First-principles data

VO₂(R); DFT (r2SCAN); density of states within about 0.4 eV of the Fermi energy: 0.467 states/eV per atom; spin polarization near the Fermi level: 99.59 %; largest single-site spin moment (m_max): 1.118 Bohr magnetons
U2Rh2In [P4/mbm], Pt substituting for Rh, 8.33% Pt; DFT (r2SCAN); density of states within about 0.4 eV of the Fermi energy: 1.243 states/eV per atom; spin polarization near the Fermi level: 50.07 %; total spin moment per cell: 26.08 Bohr magnetons; largest single-site spin moment (m_max): 2.076 Bohr magnetons